r²SCAN gives Ni7Pt3 (Pmm2) a magnetic moment of 0.66 μB per atom. r²SCAN predicts that PuFeH5 (Immm) has a nearest neighbours (Fe–H) of 1.58 Å and a nearest neighbours (Pu–H) of 2.34 Å. r²SCAN gives Zr3Cu4Ge6 (I4/mmm) a states at the Fermi level of 0.23 per eV per atom. r²SCAN+rVV10 predicts that ZnMnTe2 (R3m) has a volume of 29.5 Å³ per atom. r²SCAN predicts that Ca6Al7O16F (I-42d) has a volume of 14.2 Å³ per atom. r²SCAN gives Ca2Zn6In (P-3m1) a mean Bader charge (Ca) of 1.36 e, a mean Bader charge (Zn) of -0.35 e and a mean Bader charge (In) of -0.62 e. r²SCAN predicts that RbLu(SO4)2 (P2/c) has a shear modulus of 24.7 GPa, a Young's modulus of 60.6 GPa, a Poisson ratio of 0.23, a density of 4.45 g/cm³, a hydrostatic bulk modulus of 34.0 GPa and a universal anisotropy index of 0.86. r²SCAN gives Sr5ZnIn4 (P4/mmm) a reflectance (450 nm) of 60 %, a reflectance (550 nm) of 59 %, a reflectance (633 nm) of 61 % and a reflectance (650 nm) of 62 %.